Calculated properties

Calculations on the $\mathrm{K_{i}}$–$\mathrm{Al_{Si}}$ complex in α-quartz SiO$_2$ [P3$_2$21] (ground-state structure at each charge state q) with HSE (remark: depends on the cell's size; not checked against measurements) yield a pressure coefficient of the transition level's height above the valence band (+1/0) of 17 meV/GPa and a pressure coefficient of the transition level's depth below the conduction band (+1/0) of 89 meV/GPa.